Calculated properties

Calculations on SnSi3CGe3 in Cm (+0.5% biaxial strain parallel to (100)) with GGA-PBEsol yield a longest distance from Sn to its first shell of neighbours of 2.302 Å and a strain normal to the (100) plane of -0.192 %.

With HSE06@PBE, we obtain for the tungsten molybdenum telluride WMoTe4 in Cm (at 1 GPa) a calculated band gap of 0.97 eV.